First-principles data

A substitutional Mn impurity at the Al site in aluminum nitride (charge +1, spin 3/2, about Cs symmetry, nucleus: Al with 4 N at 1.87 to 1.95 Å, 3.08 Å from the atom with the most spin) was studied in DFT-HSE06, where its quadrupole coupling eQVzz/h of ²⁷Al equals 7.53 MHz, its field-gradient asymmetry η equals 0.03, its net spin on the atom (in its Voronoi cell) equals 0.004 electrons, its net s spin on the atom (in its PAW sphere) equals 0.002 electrons and its net p spin on the atom (in its PAW sphere) equals 0.002 electrons.